First-principles data

Compound  Symmetry  System  Theory  Remark  Result
ScCo₄Si  No. 187  -1.2% biaxial strain in the (0001) plane  PBE  -  lattice constant a 4.829 angstrom; lattice parameter c 3.819 angstrom; density ρ 6.647 g/cm³; mean nearest-neighbour (NN) spacing 2.435 angstrom; distance from cobalt to the closest atom in its first coordination shell 2.364 angstrom; longest Co–neighbour distance in the first coordination sphere 2.416 angstrom
InGaO3  R3c  -1.5% biaxial strain in the (11-20) plane  PW91  -  strain energy Es 4.283 meV/atom; avg. in-plane stress (+ = tension) -3.978 GPa
NaH₆SO₆F  No. 146  -  PBEsol  -  directional harmonic mean hole mass ⟨1/mh*⟩⁻¹ 3.922 m_e
Mg₂Ag₃In₃  No. 187  -  PBE  -  formation energy from the elements -0.1 eV atom⁻¹
Mg₂CdWTe₆  No. 225  -  PBE  doubtful: it includes the strain energy of another functional's geometry  formation energy from the elements 0.4 eV atom⁻¹
Mg2PBr  -  sheet  HSE06  -  calculated minimum direct band gap 1.525 eV
BaSrTi2O6  P4/mmm  +4.5% shear strain between [110] and [001]  GLLB-SC  doubtful  directional harmonic mean hole mass ⟨1/mh*⟩⁻¹ 1.358 m_e
BiInSe₂Te  -  2D sheet, +0.5% biaxial strain in its plane  PBEsol  doubtful  VBM depth below vacuum 5.8 eV